Calculated properties

HSE06 on r²SCAN geometries run on melt-quenched amorphous InGaZnO₄ (quench rate 270 K/ps), Ga atom (bonded to 4 O; 2.58 Å from the defect) at interstitial H (charge -1; as a hydroxyl; nearest metals Zn at 2.5 Å, Ga at 2.6 Å, Zn at 2.6 Å, Ga at 2.8 Å and In at 2.8 Å) (remark: such values missed their lab check; a learned potential made the glass; it may ionize in a larger cell; metals trap two of the electrons, and in HSE06 such forms are almost never as stable as charge +1) finished: ⁷¹Ga NMR quadrupolar coupling parameter C_Q = -19.7 MHz
harmonic transition-state theory on RPBE//rev-vdW-DF2 run on the reaction SiH4* + F* → SiH3* + HF* on Mo(110) precovered with 10.7 F per nm², 1.12 nm² cell (remark: the layer rearranges into a higher form than its reference, and a lower one may exist; an adsorbed state may be short-lived; it may split as it lands; the layer has a lower arrangement that the search missed; the barrier may be too high, as the path starts above the reactants' lowest state; only an estimate, as no saddle converged) finished: log10 of the site-normalized forward rate constant in s⁻¹ at unit coverages, 200 °C = -5.8, log10 of the site-normalized forward rate constant in s⁻¹ at unit coverages, 300 °C = -2.5, log10 of the site-normalized forward rate constant in s⁻¹ at unit coverages, 400 °C = -0.2
rev-vdW-DF2 run on elementary reaction SiH₃Cl* → SiH₃* + Cl* on Si-terminated MoSi₂(112) (tetragonal phase) at a preadsorbed Si coverage of 16.9 nm⁻², surface cell area 1.24 nm² (remark: this method missed its lab check on clean surfaces' barriers; the surface itself rearranges; the layer rearranges into a lower form than its reference; the layer has a lower arrangement that the search missed; counts from the reactant's rearranged layer) finished: activation energy (E_a) relative to the adsorbed reactant state = 0.64 eV, reverse activation barrier from the separately adsorbed products = 2.01 eV
r²SCAN on r²SCAN+rVV10 geometries run on bare Ru(0001), surface Ru atom (bonded to 9 Ru, and to C of the adsorbate; 0.1 Å above the adsorbate-free surface's top heavy atom) beside the adsorbed product of the step Me* → CH2* + H* (earlier: Me is adsorbed alone), coverage 0.99 per nm² (remark: the product may have lower forms) finished: net Bader charge of the ruthenium atom in the ground state = 0.10 e, Bader atomic charge q(Ru) in the core-hole final state, hole charge counted = -0.22 e
r²SCAN+rVV10 run on Zr (single atom) / free-standing pristine 1L 1T-TiS₂, adsorption minimum, periodically repeated 48-atom sheet finished: φ on the metal-atom side = 4.68 eV
PBE0-D3(BJ)//ωB97X-D3(BJ) run on gas-phase dissociation SnH(NMe2) → SnH + NMe2 (remark: not checked against measurements) finished: bond dissociation energy (BDE) at 0 K = 2.60 eV
PBEsol on r²SCAN+rVV10 geometries run on Pca2_1 ZrO₂ (111) slab in vacuum (5 cation layers), polar axis: c, surface substitution: O by NH, 4 per face, cell area: 46 Å² (remark: not checked against measurements; includes the effect of the field from its faces' net charge) finished: excess energy normalised to surface area, averaged over both sides, taking the crystal and free NH₃ and H₂O at 0 K as zero = 2.665 J m⁻², E_form referenced to monoclinic P21/c bulk and free molecular NH₃ and H₂O at 0 K = 813.4 meV per cation, reaction energy ΔE per replacement of O with NH on the pristine film, consuming NH₃ and releasing H₂O (negative if favourable) = 0.981 eV
PBE0-D3(BJ)//ωB97X-D3(BJ) run on the gas-phase ion-pair formation e⁻ + CF3CN → CF3⁺ + CN⁻ + e⁻, parent molecule: trifluoroacetonitrile (remark: not checked against measurements) finished: thermodynamic energy threshold E_thr at 0 K = 10.05 eV
LAK on r²SCAN geometries run on amorphous indium gallium zinc oxide with an atomic ratio of In:Ga:Zn = 5:1:3, O atom (bonded to 2 In and 1 Zn at 1.92 to 2.06 Å), quenched, defect-free, sample ID 4 (remark: such values missed their lab check; a learned potential made the glass) finished: ¹⁷O quadrupolar coupling constant C_Q = 4.26 MHz
LAK on r²SCAN geometries run on Ga₂O₃ in the amorphous phase, O atom (neighbours Ga at 1.81 Å (which has 3 O), Ga at 1.89 Å (4 O), Ga at 1.97 Å (6 O); 2.83 Å from the defect) at an O vacancy (charge 0; the missing O was bonded to 3 Ga; nearest metals Ga at 1.3 Å, Ga at 1.8 Å, Ga at 1.9 Å, Ga at 3.2 Å and Ga at 3.4 Å) (remark: such values missed their lab check; a learned potential made the glass; includes a lasting rearrangement of the glass) finished: ¹⁷O quadrupolar coupling constant C_Q = 4.42 MHz, η_Q = 0.35
ωB97M-V//r²SCAN+rVV10 run on amorphous Al2O3 with 7.2 F per nm², reaction Al* + 3 F* + CH3OH(g) → Al vacancy + AlF2(OCH3)(g) + HF(g) at a top Al atom (originally bonded to 2 O and 2 F), 1.11 nm² cell (remark: r2SCAN+rVV10 missed its lab check on which materials etch; one patch of a glass that a learned potential made; the surface is metastable, as it has a lower form) finished: net reaction energy per atom removed = 3.62 eV
DD-RSH-CAM run on YAl₃N₄ [Cm], copper-for-yttrium substitution, ordered alloy finished: r_min(Cu–N), charge state q = -1 = 1.95 angstrom, Cu displacement from the ideal lattice site, charge state -1 = 0.07 angstrom
ωB97M-V//ωB97X-D3(BJ) run on the gas-phase dissociative ionization e⁻ + TeCl(OEt) → Te(OEt) + Cl⁺ + 2 e⁻ (remark: not checked against measurements) finished: thermodynamic energy threshold E_thr at 0 K = 15.72 eV
r²SCAN+rVV10 run on pristine (100) surface of TiC, H2 adsorbed, 1.21 nm² supercell finished: minimum H(molecule)–Ti(surface) distance = 2.24 angstrom, adsorbate net charge from Bader analysis = -0.02 e
r2SCAN meta-GGA run on amorphous indium-zinc oxide (1:3 In:Zn), O atom (bonded to 2 In and 2 Zn; 3.66 Å from the defect) at an O vacancy (charge 0; the missing O was bonded to 4 Zn; nearest metals Zn at 1.5 Å, Zn at 1.9 Å, Zn at 2.2 Å, Zn at 2.3 Å and Zn at 3.3 Å) (remark: such values missed their lab check; a learned potential made the glass; includes a lasting rearrangement of the glass; the sign means little, as η is near 1) finished: ¹⁷O quadrupolar coupling constant C_Q = 3.17 MHz, η_Q = 0.92
ωB97M-V//r²SCAN+rVV10 run on H/Al₀.₂₅Ga₀.₇₅N(0001), with the reaction site excluded from the H coverage, reaction CH3* + H* → CH4(g) (recombinative desorption) at two neighbouring top atoms (Ga-CH3 and Ga-H), 3/4 ML H, 1.04 nm² supercell (remark: not checked against measurements; one random arrangement of the alloy) finished: ΔE_rxn (separated products) = 2.43 eV, reaction energy to the adsorbed products, before desorption = 2.09 eV, E_des of the gaseous product = 0.34 eV
B2GP-PLYP-D3(BJ)//ωB97X-D3(BJ) run on dissociation of an isolated CF₂I₂ molecule into CF₂I and I⁻ upon capture of a free electron (remark: not checked against measurements) finished: thermodynamic energy threshold E_thr at 0 K = -0.95 eV
HSE06 on r²SCAN geometries run on Si [Fd-3m], interstitial O at the Frank partial of interstitial type, Burgers vector 1/3⟨111⟩, line along ⟨110⟩, fault plane (111), core structure: 5/7 ring, with every atom fourfold, one defect per 15.4 Å of line (remark: the same calculation in r2SCAN missed its lab check) finished: E_b to the dislocation (q = 0, E_b > 0 attractive) = 1.40 eV
PBEsol on r²SCAN geometries run on excess Sb atom in non-crystalline SiO₂, charge state 0, averaged over the lowest-energy site in each cell (remark: not checked against measurements; a learned potential made the glass) finished: formation energy in the Sb-rich limit (bulk Sb reference) = 2.94 eV, solution energy (atomic Sb reference) = -0.16 eV
unimolecular rate theory on r²SCAN-D4//PBE0-D3(BJ) run on gaseous Ni(acac)2, 10 Pa in 100 Pa of N2, acac: acetylacetonate (remark: the same calculation in ωB97M-V missed its lab check on main-group rates; the fastest channel needs a change of spin, so may be far slower; the program warned about an electronic state; a ground state's spin is unsure) finished: log k upper limit (base 10, k in s⁻¹) for total one-step unimolecular decomposition at 100 °C = -18.6, log k upper limit (base 10, k in s⁻¹) for total one-step unimolecular decomposition at 200 °C = -10.0, log k upper limit (base 10, k in s⁻¹) for total one-step unimolecular decomposition at 300 °C = -4.3, log k upper limit (base 10, k in s⁻¹) for total one-step unimolecular decomposition at 400 °C = -0.3, conservative (lower-bound) decomposition temperature, total one-step unimolecular rate of 0.01 s⁻¹ = 355 °C
DFT (PBEsol) run on Rh adatom on W(110) (remark: the same calculation in r2SCAN+rVV10 missed its lab check on barriers) finished: activation energy for adatom hopping along the easiest direction = 0.759 eV
rev-vdW-DF2 run on Ti(CH₂)(CH₃)/TiSi(210) adsorption system (Si-terminated surface, crystal axes chosen so that b < c < a) finished: maximum C–H bond distance in the adsorbate = 1.16 angstrom
HSE06 on r²SCAN geometries run on amorphous indium gallium zinc oxide with an atomic ratio of In:Ga:Zn = 1:3:2, In atom (neighbours O at 2.00, 2.05, 2.06 and 2.07 Å; nearest metal Zn at 2.79 Å; 4.63 Å from the defect) at an O vacancy (charge +1; the missing O was bonded to 2 In and 2 Zn; nearest metals In at 2.0 Å, Zn at 2.1 Å, Zn at 2.3 Å, In at 2.8 Å and Zn at 3.2 Å) (remark: not checked against measurements; a learned potential made the glass; this method's Ga and In couplings were 30 to 70% too small in two measured radicals; the isotropic part lacks core polarization; this form is never the stable one in HSE06) finished: isotropic hyperfine interaction with the indium-115 nucleus = 40.6 MHz, principal hyperfine parameter A_ii of ¹¹⁵In (smallest in magnitude) = 39.1 MHz, principal value of A(¹¹⁵In) with the second-largest magnitude = 39.4 MHz, ¹¹⁵In hyperfine interaction along the principal axis of strongest coupling = 43.2 MHz
HSE06 at r²SCAN's lattice run on 4H-SiC [P6₃mc], boron-for-carbon substitution adjacent to a native carbon interstitial, polytype 4H, total charge Q = -1, local symmetry Cs finished: C-B bond distance at the defect site = 1.444 angstrom
r²SCAN+rVV10 run on amorphous HfO2 with 6.7 OH per nm², reaction O-H* + Ru(EtCp)(dmpd) → O-Ru(EtCp)* + Hdmpd (Ru(EtCp)(dmpd) = (2,4-dimethylpentadienyl)(ethylcyclopentadienyl)ruthenium), 1.19 nm² cell (remark: one patch of a glass that a learned potential made) finished: newly formed Ru-O bond length in the product = 2.07 angstrom
r²SCAN on r²SCAN+rVV10 geometries run on dried non-crystalline SiO₂ with strained, surface-exposed Si and free OH at an areal density of 1.4 nm⁻², F atom (in C4F6; bonded to C; F-C 1.36 Å; one of 4 alike) of reacted hexafluorobutadiene (inserted into a surface Si-O bond), surface coverage 0.69 nm⁻² (remark: one small patch, and a learned potential made the glass; the surface is metastable, as it has a lower form; other products may be lower) finished: net Bader charge of the fluorine atom in the ground state = -0.67 e, Bader atomic charge q(F) in the core-hole final state, hole charge counted = 0.06 e, adsorbate's uptake of Bader electrons in response to core ionisation (overstates the charge transfer) = 0.20, CLS_max − CLS_min for F 1s over like atoms (initial state) = 0.56 eV
PBE0-D3(BJ) run on gaseous HfCp2(NH2)2 finished: d_min(Hf-C), central atom to ligand = 2.510 angstrom, largest Hf-C separation between central Hf and a ligand C = 2.536 angstrom, interatomic distance between the central hafnium atom and the nitrogen atom of the ligand = 2.066 angstrom, IAO partial charge of the central Hf atom = 1.32 e, QTAIM charge on the central Hf = 2.33 e
CCSD(T)//ωB97X-D3(BJ) run on dissociation of an isolated BOCl molecule into BCl and O⁻ upon capture of a free electron (remark: not checked against measurements) finished: thermodynamic energy threshold E_thr at 0 K = 6.67 eV
B3LYP-D4/C-PCM with no outer waters run on aqueous [Cu(C7H5O2)(H2O)2], T-shaped, singlet, ligand bound by 1 carboxyl O; ligand, in any protonation state: benzoate finished: copper–carboxyl oxygen bond length = 1.909 angstrom, d_min(Cu–OH2) = 1.966 angstrom, max. copper–water bond length r(Cu–O_w) = 2.380 angstrom
BEEF-vdW on rev-vdW-DF2 geometries run on bare (001) surface of the monoclinic polymorph of WO₃, ordered monolayer of the carboxylic acid C19H38O2 (R-COOH → RCOO* + H*, R = octadecyl, H* on a surface anion) (remark: not checked against measurements; a small difference, which magnifies errors; at one density or more, protons moved, so the layer isn't quite the equation's product) finished: differential reaction energy per molecule from 1.84 to 3.69 molecules/nm² (negative = favorable) = -2.2 eV
DD-RSH-CAM run on AlSb [F-43m], zirconium-for-aluminum substitution (remark: spin-orbit coupling matters here, and is left out; less sure for a partly filled d or f shell; this method missed its lab check) finished: ε(1+/0) − E_v = 0.83 eV, E_c − ε(1+/0) = 0.96 eV, ε(0/1−) − E_v = 1.30 eV, E_c − ε(0/1−) = 0.50 eV
RPBE//rev-vdW-DF2 run on the reaction CCHCHCO* → CCHCHC* + O* on Rh(211) finished: activation energy (E_a) relative to the adsorbed reactant state = 1.14 eV